Calculated properties

r²SCAN+rVV10 predicts that the reaction O-Hf(OEt)3* → O-HfH(OEt)2* + MeCH=O (β-hydride elimination; following O-H* + Hf(OEt)4 → O-Hf(OEt)3* + EtOH; the grafted Hf is bonded to one O and one OH of the surface) on hydroxylated α-cristobalite SiO2(101) with 4.9 single silanols per nm² (A = 1.63 nm² per surface cell) has a ZPE(separated products) − ZPE(initial state) of -0.22 eV.
ωB97M-V without VV10//ωB97X-D3(BJ) gives gaseous MoCp2Me2 (name: bis(cyclopentadienyl)dimethylmolybdenum) a permanent dipole moment (PDM) of 2.44 D.
HSE06-D3(BJ)//r²SCAN+rVV10 predicts that the reaction [C5H7O2]* + MoCl5 → Cl* + [C5H7O2]MoCl4 at a full inhibitor layer of acetylacetone (enol) (bound by Hacac + NH2* → C5H7O2* + NH3; 3.4 per nm²) on amorphous Si3N4 with surface densities of 4.3 NH2 and 4.3 NH per nm² (A = 1.16 nm² per cell) (remark: not checked against measurements; its edge-sharing tetrahedra may be unusually reactive; one patch of a glass that a learned potential made; the slab has a lower form) has an energy of the adsorbed products relative to the separated reactants of -0.23 eV and a ΔE_rxn (separated reactants → separated products) of -0.60 eV.
optB88-vdW//rev-vdW-DF2 predicts that the CH2CH2CH2CH2CH2CH2 ring adsorbed on N/Ti-terminated TiN(100) (remark: the same calculation in rev-vdW-DF2 missed its lab check on binding energies) has a free energy of adsorption with harmonic vibrational contributions at 200 °C and 10 Pa of 0.49 eV, a free energy of adsorption with harmonic vibrational contributions at 300 °C and 10 Pa of 0.70 eV and a free energy of adsorption with harmonic vibrational contributions at 400 °C and 10 Pa of 0.92 eV.
r2SCAN gives interstitial Ni diffusion in orthorhombic TiSi2 in #70 (lattice parameters a < b < c) (remark: not checked against measurements) an activation energy for migration in three dimensions of 1.88 eV and a highest saddle-point energy along the Ni diffusion path relative to bulk Ni of 2.30 eV.
r²SCAN ΔSCF gives an O atom (of a hydroxyl; neighbours In at 2.29 Å (which has 6 O), In at 2.32 Å (5 O), In at 2.37 Å (4 O); H at 0.977 Å; 0.98 Å from the defect) at interstitial H (charge -1; as a hydroxyl; nearest metals In at 2.7 Å, In at 2.8 Å, In at 2.8 Å, Ga at 2.9 Å and Zn at 3.3 Å) in amorphous In-Ga-Zn oxide (In:Ga:Zn = 3:1:2) (remark: a learned potential made the glass; it may ionize in a larger cell; metals trap two of the electrons, and in HSE06 such forms are almost never as stable as charge +1; without the cell's charged background, about 0.2 eV higher per unit of positive charge) a ΔE_B(O 1s) with respect to the pristine-film O average of 1.50 eV.
ωB97M-V/SMD//B3LYP-D4 with no outer waters predicts that [Ta(HCO3)(OH)4(H2O)] dissolved in water (distorted octahedral, singlet, ligand bound by 1 O, protonated at O; ligand, in any protonation state: carbonate) has a HOMO level of -10.803 eV, an ε_LUMO (orbital may be diffuse) of 0.630 eV, an implicit-solvent free energy of solvation of -198.9 kJ mol⁻¹ and a dipole magnitude of 16.67 D.
HSE06-D3(BJ)//r²SCAN+rVV10 predicts that the etch step (*Si)2SiF2 → the surface without it + SiF2(g) (SiF2 leaving; once the site has reacted with 1 HF) on Si(111) with a full layer of H, one on each top Si atom (surface area of 1.15 nm² per cell) (remark: r2SCAN+rVV10 missed its lab check on desorption) has an energy of reaction with the products at infinite separation of 3.26 eV.
ωB97M-V//ωB97X-D3(BJ) gives gaseous ZrEt (name: ethylzirconium) (remark: a ground state's spin is unsure) an energy change of the cation on relaxation from the neutral geometry (with rearrangement) of -0.34 eV and an anion energy change on optimisation from the neutral molecule's geometry of -0.07 eV.
PBE0-D3(BJ)/SMD//B3LYP-D4 gives the aqueous cleavage of the Si-N bond of Si(NH2)3-N(SiH3)2 (a cluster model of silicon nitride) by water (3 further explicit waters, in pure water, associative path) (remark: this method missed its lab check; in ωB97M-V/SMD it lies below a neighboring minimum, so is no barrier from that side) a relative Gibbs energy of TS2 (hydrogen transfer, 25 °C, separated reactants as zero) of 47.0 kJ mol⁻¹.
HSE06 predicts that a Ga dangling bond (backed by three N) with added F near the interface of Al2SiO5 on GaN(0001) (0.8 Å deep in GaN, interface 1, Ga-face (0001) GaN/Al2SiO5) (remark: one site in one model; shallow levels aren't counted; a lower structure may be missing; the passivant also bonds to other atoms) has a charge state stable throughout the band gap of GaN of 0.00 e.
BEEF-vdW on rev-vdW-DF2 geometries gives an ordered monolayer of the thiol C12H10S (R-SH → RS* + H*, R = biphenyl-4-yl, H* on a surface anion) on clean α-Al2O3(0001) surface (5.11 × 10¹⁴ molecules/cm², 2 per cell) (remark: this kind of calculation missed its lab check; such changes were mostly too negative) a work function shift ΔΦ on coating (vacuum-level step, excluding band bending) of 0.69 eV.